With HSE03, we obtain for TaCo2Al5 in I4/mmm a density of states within about 0.2 eV of the Fermi level of 0.114 states/eV per atom.

Calculations on the (100) surface of tetragonal Pt4Cu3 intermetallic in I4/mmm, no. 139 (5.4 Å film) with r2SCAN+SOC yield a density of states within about 0.2 eV of the Fermi level of 0.893 states/eV per atom.

With PBEsol, we obtain for a (10-10) film of La2Pd6Al (about 10 Å thick (on the ordered crystal's own axes), with Y for the outermost La) a density of states within about 0.2 eV of the Fermi level of 0.409 states/eV per atom.

With BEEF-vdW, we obtain for the (110) surface of cubic ScHfIrCo intermetallic in F-43m, no. 216 (4.5 Å film) a density of states within about 0.2 eV of the Fermi level of 0.799 states/eV per atom, a spin polarisation near the Fermi level of -5.19 % and a largest spin moment on one atom of 0.334 μB.